Simulation summary

| Formula | Symmetry | Case | Functional | Remark | Substitution energy [eV] |
|---|---|---|---|---|---|
| Pt2CuZn | P4/mmm | Pd atom occupying a Cu lattice site (Pd_Cu), 1 in 8 | OFR2 | doubtful: it includes the strain energy of another functional's geometry | 0.4 |
| HfSn2SiO8 | I-4m2 | Al substituting for Si, 1 in 4 | HSE06 | doubtful: it includes the strain energy of another functional's geometry | 3.2 |